Computed values

cesium strontium magnesium arsenide (Cs2SrMgAs2) (P-4m2, No. 115) was studied in r²SCAN+rVV10 shifted to the HSE06 gap, where its long-wavelength limit of the optical refractive index n∞ equals 2.52, its high-frequency dielectric constant equals 6.37, its 589 nm refractive index equals 2.99, its static electronic birefringence equals 0.018, its birefringence at 589 nm equals 0.039 and its direct optical absorption onset E_onset at 1 μm⁻¹ equals 2.12 eV.
La[B(OH)4](SO4)·H2O (P-1, No. 2) was studied in r²SCAN+rVV10, where its average Bader charge of La equals 2.35 e, its average Bader charge of H equals 0.63 e, its average Bader charge of B equals 2.44 e, its average Bader charge of S equals 4.08 e and its average Bader charge of O equals -1.41 e.
Ba3Mg7Ge4 (C2/m) was studied in DFT (r2SCAN), where its elastic constant C11 equals 89.6 GPa, its elastic constant C12 equals 20.6 GPa, its elastic constant C13 equals 11.8 GPa, its elastic constant C22 equals 87.6 GPa, its elastic constant C23 equals 32.7 GPa and its elastic constant C33 equals 60.2 GPa.
the Ta-Rh-Al compound Ta2RhAl3 (P63/mmc, No. 194) was studied in DFT (r2SCAN), where its unscreened intraband plasma energy equals 3.31 eV, its unscreened plasma energy (minimum over polarisation directions) equals 2.87 eV, its solar absorptance αs (opaque) equals 44 %, its daylight transmittance of a 10 nm film equals 25 % and its ⟨ε2^inter⟩ (800–2500 nm) equals 36.
the Pd-Pt-In compound Pd4PtIn (Cmmm, No. 65) was studied in DFT (r2SCAN), where its mean Bader basin volume V_Bader of Pd equals 15.5 Å3, its mean Bader basin volume V_Bader of Pt equals 18.1 Å3 and its mean Bader basin volume V_Bader of In equals 13.7 Å3.
nickel tin arsenide (Ni5SnAs) (P4/mmm, No. 123) was studied in DFT (r2SCAN), where its formation enthalpy equals -0.19 eV atom⁻¹.
Within DFT (r2SCAN), Ta12Sn3Bi (Pmmm) is found to have a worst-axis resistivity scaling figure of merit ρ0 × λ of 15.3 ×10⁻¹⁶ Ω m².
Within r²SCAN+rVV10, Rb2GeOSeS (C2/m) is found to have an E(VB) − E(VB−1) of 0.03 eV.